Computed values

1. pristine am-InGaZnO4 surface, Ga atom (in C2H6Ga; bonded to 2 C, and to 2 O of the surface) of reacted GaMe3 (split into C2H6Ga (on O) and CH3 (on Ga)), coverage 0.86 per nm²: PBEsol ΔSCF on r²SCAN+rVV10 geometries (remark: its lab check passed, but had no case like this; one small patch, and a learned potential made the glass; other products may be lower) Ga 2p3/2 relative binding energy (substrate line set to zero) 0.04 eV